DFT results

[r2SCAN+D3(BJ)+SOC] C6H4BCl3N2Te (space group C2/m): effective mass of electrons = 1.99 mₑ
[DFT (r2SCAN)] lithium lutetium sulfide LiLuS2 (space group R-3m), biaxially strained by -3% in the (0001) plane: effective mass of electrons = 0.42 mₑ
[DFT (r2SCAN)] C6H6BIO2 (space group P-1): effective mass of electrons = 1.78 mₑ
[DFT (LDA)] C2H4N2O2 (space group P2_1/c): effective mass of electrons = 1.46 mₑ